formula, system, theory, remark, "γ_surf (mean of both faces, relative to the crystal and free NH3 and H2O at 0 K) [J/m²]", formation energy relative to bulk monoclinic P21/c and gas-phase NH₃ and H₂O at 0 K [meV per cation], "reaction energy ΔE of the bare slab with NH₃, giving off H₂O, per 3 O removed and 2 N incorporated (ΔE < 0 favourable) [eV]", magnitude of the vacuum-level step across the film [eV], "ionization energy shift with respect to the bare film (referenced to the bulk band edge, average of both faces) [eV]"
M-phase (P21/c) HfO₂ (-101) film with 8 layers of metal ions and vacuum on both sides, "surface substitution 3 O → 2 N, coverage 1 per 35 Å² on each side", HSE06 on r²SCAN+rVV10 geometries, not checked against measurements, 3.31, 895.5, 3.987, 0.00, -0.03